Computed values

CrCo2Al [Fm-3m] / DFT-PBEsol / V/N 11 A^3/atom